Calculated properties

[RPBE//rev-vdW-DF2] the reaction Ru(cymene)(chd)* → Ru(cymene)* + chd* on Ru(0001), chd: 1,3-cyclohexadiene, cymene: p-cymene (remark: the path may rise further; only an estimate, as no saddle converged; the reactant is unbound in this method, so this means little): activation barrier relative to the adsorbed reactant = 0.75 eV
[rev-vdW-DF2] the reaction MoOCl* → MoO* + Cl* on Mo(110) (remark: this method missed its lab check): activation barrier relative to the adsorbed reactant = 0.39 eV